Computed values

cubic GdIr2 (Fd-3m, no. 227)
functional: r2SCAN+D3
spin moment of Gd: 7.10 μB

CsCl-type RuGa
functional: LAK
spin moment of Ru: 0.30 μB